crystal	case	theory	result
zinc blende GaSb	Va_Sb–Si_Sb pair, q = +2, point group Cs	PBEsol at r²SCAN's lattice	average Si–Ga bond length (4 bonds of the defect Si, 64-site supercell, single k-point) 2.420 angstrom
zinc blende GaAs	Va_As–Si_As pair, q = 0, point group C1	r2SCAN	average Si–Ga bond length (4 bonds of the defect Si, 64-site supercell, single k-point) 2.376 angstrom; total spin magnetic moment 0 μ_B